1. BaSc2Si2O8 (P-3): SevenNet-l3i5 (machine-learned potential) volume 17 Å³ per atom
2. rhombohedral LaV<sub>2</sub>BiO<sub>6</sub> (R32, No. 155): DFT-PBEsol volume 12 Å³ per atom
3. monoclinic ScSb<sub>3</sub>Se<sub>3</sub>Te<sub>3</sub> (Cm, No. 8), under 1 GPa pressure: DFT-PBE volume 30 Å³ per atom
4. trigonal ordered Si<sub>0.5</sub>Ge<sub>0.5</sub> (P3m1, No. 156): DFT-PBEsol volume 21 Å³ per atom